First-principles data

dihafnium silicide [I4/mcm] / BEEF-vdW / lowest Γ-point phonon frequency excluding acoustic modes (imaginary reported as negative): 109.6 cm^-1
K3NbSeTe3 [R3m] / DFT (PBEsol) / lowest Γ-point phonon frequency excluding acoustic modes (imaginary reported as negative): 45.75 cm^-1
Sc2S2Te [Immm] / DFT (PBEsol) / lowest Γ-point phonon frequency excluding acoustic modes (imaginary reported as negative): 48.97 cm^-1
Ag2Te2Se [C2/m] / PET-MAD-S 1.6 (machine-learned potential) / lowest Γ-point phonon frequency excluding acoustic modes (imaginary reported as negative): 28.13 cm^-1
Pb5Se4Te [C2/m], +0.75% uniaxial strain along [001] / SevenNet-0 (machine-learned potential) / lowest Γ-point phonon frequency excluding acoustic modes (imaginary reported as negative): 31.38 cm^-1
SrTa2S5O [Cm], +2% uniaxial strain along [001] / DFT (PBEsol) / lowest Γ-point phonon frequency excluding acoustic modes (imaginary reported as negative): -39.25 cm^-1
CoCu2Ag2 [P3m1], at 16 GPa / DFT (PBEsol) / lowest Γ-point phonon frequency excluding acoustic modes (imaginary reported as negative): 101.6 cm^-1
CaFe2O4-type strontium indate, +0.8% biaxial strain in the (001) plane / r2SCAN meta-GGA / lowest Γ-point phonon frequency excluding acoustic modes (imaginary reported as negative): 69.20 cm^-1 / ⟨ε_∞⟩: 4.204 / direction-averaged n(0): 2.050
MgZr3 [P-6m2] / DFT (PBEsol) / lowest Γ-point phonon frequency excluding acoustic modes (imaginary reported as negative): 52.20 cm^-1
Ag3BiTe4 [I4/mmm] / DFT (PBEsol) / lowest Γ-point phonon frequency excluding acoustic modes (imaginary reported as negative): 21.62 cm^-1
Hg5Se4Te [R3m], -2.4% uniaxial strain along [0001] / Stillinger-Weber (force field) / lowest Γ-point phonon frequency excluding acoustic modes (imaginary reported as negative): 24.32 cm^-1
ZnIn4N4S [R3m], +2% biaxial strain in the (0001) plane / BEEF-vdW / lowest Γ-point phonon frequency excluding acoustic modes (imaginary reported as negative): 43.92 cm^-1
Mg4Bi2O [I4/mmm] / DFT-LDA / lowest Γ-point phonon frequency excluding acoustic modes (imaginary reported as negative): 62.03 cm^-1
V2PdN [R-3m] / DFT (PBEsol) / lowest Γ-point phonon frequency excluding acoustic modes (imaginary reported as negative): 76.62 cm^-1 / phonon contribution to the basal-plane electrical resistivity at room temperature: 17.08 μΩ·cm / phonon contribution to the c-axis resistivity at room temperature: 36.16 μΩ·cm / λ_e-ph: 0.553 / electron mean free path at room temperature: 3.842 nm
Mo4PdSi5 [P4/mmm] / PET-MAD-S 1.6 (machine-learned potential) / lowest Γ-point phonon frequency excluding acoustic modes (imaginary reported as negative): 56.70 cm^-1
ZnGa2S2Te2 [C2] / HSE06 hybrid DFT / lowest Γ-point phonon frequency excluding acoustic modes (imaginary reported as negative): 68.16 cm^-1